Calculations on SnGeSi4 (space group No. 119) with PBEsol (remark: doubtful: the gap is so narrow that the bands may be inverted) yield a hole mass (harmonic mean over directions) of 0.154 m_e.